## (0 0 1) monoclinic Ba₃Si₂As₄ surface in C2/c, #15, 12.9 Å film
HISS+SOC results
ionisation energy: 4.23 eV

## rhombohedral Zn₂Rh₃MgO₈ in R3̄m, #166, neutral Rh monovacancy, 28-atom cell, from the pure elements
r2SCAN+D3(BJ)+SOC results
remark: doubtful: it includes the strain energy of another functional's geometry
defect formation energy: 4.17 eV

## (1 0 0) orthorhombic GaBiO₃ surface in Pnma, #62, 8.4 Å film
DFT (LDA) results
ionisation energy: 5.83 eV

## rhombohedral Zn₄S₃Te in R3m, #160, Cl substitutional on Te (site 2 of 2), 1 in 6
DFT-HSE06 results
energy of substitution: 0.54 eV